ordered Ge0.5Si0.5O2 [Fmmm] by GGA-PBE => electron effective mass 0.53 electron masses
AlBN4Sc2 [Cm] by AM05 (remark: doubtful) => electron effective mass 0.77 electron masses
Ag2TaNbO6 [R3], +2.4% biaxial strain in the (11-20) plane by GGA-PBEsol => electron effective mass 0.56 electron masses
O6Pb2SbTa [Amm2] by GGA-PBE => electron effective mass 0.61 electron masses
ordered BeI1.25Br0.75 [P1], biaxially strained by -1% in the (001) plane by LDA => electron effective mass 0.45 electron masses
ordered Ge0.5Si0.5S2 [I-4], uniaxial strain ε = +3.6% along [110] by GGA-PBE => electron effective mass 1.31 electron masses
GeHfO4 [P-6m2] by LAK => electron effective mass 0.65 electron masses
zirconium chloride (ZrCl4) [P2/c], uniaxial strain ε = -4.5% along [010] by LDA (remark: doubtful) => electron effective mass 3.11 electron masses
Al3GaIn2N4P2 [P1], biaxially strained by +1.2% in the (001) plane by rev-vdW-DF2 => electron effective mass 0.15 electron masses
lanthanum orthotantalate (LaTaO4) [P-4m2] by r²SCAN => electron effective mass 0.85 electron masses
MgN4Si2Zn [P21] by PBE+D3 => electron effective mass 0.36 electron masses
ordered Ba0.5Sr0.5O [R-3m], biaxially strained by -3% in the (0001) plane by WC => electron effective mass 0.52 electron masses
AlGaO6Sc2 [R3] by SCAN (remark: doubtful) => electron effective mass 0.83 electron masses
AgBP2S6, nanosheet, +1.5% in-plane biaxial strain by GGA-PBEsol => electron effective mass 0.65 electron masses
ordered AlP0.625As0.375 [Pm] by GGA-PBEsol (remark: doubtful) => electron effective mass 0.31 electron masses
K6O7Si2 [P21/c] by GGA-PBE => electron effective mass 0.47 electron masses
YIn2Al2N5 [Cm], +2% uniaxial strain along [010] by GGA-PBE => electron effective mass 0.22 electron masses
AlLiO8W2 [P2] by mBJ (remark: doubtful) => electron effective mass 4.59 electron masses
molybdenum sulfoselenide (MoSeS) [P-3m1], biaxially strained by +0.8% in the (0001) plane by rev-vdW-DF2 => electron effective mass 0.62 electron masses
cesium monoxide (Cs2O) [R-3m], +4.5% shear deformation between [0001] and [1-100] by GGA-PBE => electron effective mass 0.39 electron masses
AgF6InK2 [Fm-3m] by r²SCAN => electron effective mass 0.49 electron masses
HgP4Pd [Pc] by GGA-PBEsol (remark: doubtful) => electron effective mass 0.47 electron masses
ordered ZnS0.875Se0.125 [P3m1] by GGA-PBEsol => electron effective mass 0.16 electron masses
C8Si7Zr [P3m1] by GFN1-xTB (tight binding) => electron effective mass 4.38 electron masses
BaF3K [Pm-3m] by AM05 => electron effective mass 0.48 electron masses
Br3CsCu2 [Cmcm] by GLLB-SC => electron effective mass 0.40 electron masses
GaN6Sc2Y3 [P3m1] by GGA-PBEsol (remark: doubtful: the gap is so narrow that the bands may be inverted) => electron effective mass 0.24 electron masses
tetragonal lead titanium oxide, +1.6% biaxial strain in (110), no Poisson relaxation by LDA (remark: doubtful) => electron effective mass 0.76 electron masses
Lu2NAs [P3m1] by GGA-PBEsol => electron effective mass 0.25 electron masses
ordered Ga0.5Al0.5Sb [Cm] by GGA-PBE => electron effective mass 0.03 electron masses
O8Pb3Ta2 [C2] by PBE+U (remark: doubtful: it relaxed to a cell whose proportions differ from the given one's by over 8%) => electron effective mass 0.95 electron masses
strontium metaniobate (SrNb2O6) [P4/mmm] by GGA-PBE (remark: doubtful) => electron effective mass 0.41 electron masses